Simulation summary

vdW-DF predicts that Cu substituting for Fe (next to 4 Co, 4 Fe, 2 Ni and 2 Pt) in Fe4CoPtNi2 (Pmm2) (1 in 16) has a net spin magnetic moment per cell of 54.63 Bohr magnetons and a largest on-site spin moment of 2.823 Bohr magnetons.
HSE gives a neutral missing Ba atom (next to 2 Se and 4 Te) in orthorhombic Ba4SeTe3 (Cmmm) (cell size N_atoms = 32) (remark: doubtful) a net spin magnetic moment per cell of 2 Bohr magnetons.
GGA-PBEsol predicts that an Ir atom occupying a Sr lattice site (9-fold site) in Ruddlesden–Popper Sr3Ti2O7 (I4/mmm) (1 of 12 replaced) has a net spin magnetic moment per cell of 1 Bohr magnetons and a largest on-site spin moment of 0.484 Bohr magnetons.
rVV10 gives a Co atom occupying a Cu lattice site in orthorhombic CuC2N3 (copper(I) dicyanamide) (Cmcm) (1 of 8 replaced) a net spin magnetic moment per cell of 2 Bohr magnetons and a largest on-site spin moment of 1.635 Bohr magnetons.
r²SCAN gives Sr substituting for K in K4AuCuAs2 (C2/m) (1 in 16) (remark: doubtful) a net spin magnetic moment per cell of 0.250 Bohr magnetons and a largest on-site spin moment of 0.017 Bohr magnetons.
HSE predicts that a neutral Cr-on-Cu antisite defect in rhombohedral Cu2Cr3AsS8 (R-3m) (cell size N_atoms = 28) has a net spin magnetic moment per cell of 20.03 Bohr magnetons and a largest on-site spin moment of 3.137 Bohr magnetons.
WC gives Mg substituting for Au (site 2 of 2) in CsAuF4 (C2/m) (1 in 4) (remark: doubtful: the moment doesn't fit the electron count, so bands are partly filled on this k-mesh) a net spin magnetic moment per cell of 0.779 Bohr magnetons and a largest on-site spin moment of 0.164 Bohr magnetons.
r²SCAN+rVV10 gives a H atom occupying an O lattice site (5-fold site) in orthorhombic Ca2ZrO4 (Pbam) (1 of 16 replaced) a net spin magnetic moment per cell of 1 Bohr magnetons and a largest on-site spin moment of 0.209 Bohr magnetons.
DFT-LDA predicts that a N atom occupying an O lattice site (site 2 of 4) in rhombohedral Sc2ZnO4 (R3m) (1 of 16 replaced) has a net spin magnetic moment per cell of 1 Bohr magnetons and a largest on-site spin moment of 0.599 Bohr magnetons.
GGA-PBEsol predicts that a neutral Al-on-Sb antisite defect in trigonal Ga2Al2P3Sb (P3m1) (cell size N_atoms = 32) (remark: doubtful) has a net spin magnetic moment per cell of 0.208 Bohr magnetons and a largest on-site spin moment of 0.022 Bohr magnetons.
r²SCAN+D3(BJ) gives a H atom occupying an O lattice site (site 2 of 2) in tetragonal YBiV2O8 (I-4m2) (12.5% H substitution) a net spin magnetic moment per cell of 1 Bohr magnetons.
HSE gives an Al atom occupying a Zn lattice site (site 2 of 3) in rhombohedral Mg2Zn5O7 (R-3m) (20% Al substitution) (remark: doubtful) a net spin magnetic moment per cell of 0.125 Bohr magnetons and a largest on-site spin moment of 0.046 Bohr magnetons.
GGA-PBEsol gives a Zn atom occupying an Al lattice site (site 2 of 6) in rhombohedral Al6BAs7 (R3m) (1 of 24 replaced) (remark: doubtful) a net spin magnetic moment per cell of 0.472 Bohr magnetons and a largest on-site spin moment of 0.048 Bohr magnetons.
r²SCAN predicts that a C atom occupying a N lattice site (site 1 of 4) in orthorhombic GaAl6N7 (Imm2) (7.14% C substitution) has a net spin magnetic moment per cell of 0.997 Bohr magnetons and a largest on-site spin moment of 0.342 Bohr magnetons.
HSE gives a Ge atom occupying a Ga lattice site in tetragonal BaMnGa3 (P4/mmm) (1 of 18 replaced) (remark: doubtful) a net spin magnetic moment per cell of 0.250 Bohr magnetons and a largest on-site spin moment of 3.154 Bohr magnetons.
r²SCAN predicts that a neutral missing Ti atom in tetragonal BaTiN2 (P4/nmm) (cell size N_atoms = 32) (remark: doubtful) has a net spin magnetic moment per cell of 4 Bohr magnetons and a largest on-site spin moment of 0.965 Bohr magnetons.
r²SCAN gives a N atom occupying an O lattice site in monoclinic K2H2MnOF5 (P21/m) (1 of 4 replaced) (remark: not the ground state) a net spin magnetic moment per cell of 17 Bohr magnetons and a largest on-site spin moment of 3.431 Bohr magnetons.
GGA-PBEsol predicts that a neutral missing Sc atom in rhombohedral InScO3 (R3m) (cell size N_atoms = 35) has a net spin magnetic moment per cell of 2.999 Bohr magnetons and a largest on-site spin moment of 0.411 Bohr magnetons.
r²SCAN+rVV10 gives a neutral Ni vacancy in NiTeO4 (Imma) (24-atom cell) (remark: not the ground state) a net spin magnetic moment per cell of 4 Bohr magnetons and a largest on-site spin moment of 1.668 Bohr magnetons.
PBEsol+SOC predicts that a Sn atom occupying a vanadium lattice site in rhombohedral LiVSe2 (R3m) (1 of 7 replaced) has a net spin magnetic moment per cell of 0.999 Bohr magnetons, a largest on-site spin moment of 0.189 Bohr magnetons and a maximum absolute m_orb over all atomic sites of 0.008 Bohr magnetons.
r²SCAN predicts that a neutral Y interstitial in RbLi2YCl6 (R-3) (40-atom cell) has a net spin magnetic moment per cell of 1 Bohr magnetons and a largest on-site spin moment of 0.292 Bohr magnetons.
HSE predicts that NaMg7C12 (C2/m) (close pair) has a net spin magnetic moment per cell of 2 Bohr magnetons and a largest on-site spin moment of 0.112 Bohr magnetons.
r²SCAN+rVV10 gives Mn substituting for Nb in tetragonal YNbO4 (I41/a) (1 in 10) a net spin magnetic moment per cell of 2 Bohr magnetons and a largest on-site spin moment of 1.598 Bohr magnetons.
r²SCAN gives an Yb atom occupying a Si lattice site (site 1 of 2) in keatite (silicon dioxide) (1 of 12 replaced) a net spin magnetic moment per cell of 2 Bohr magnetons and a largest on-site spin moment of 1.128 Bohr magnetons.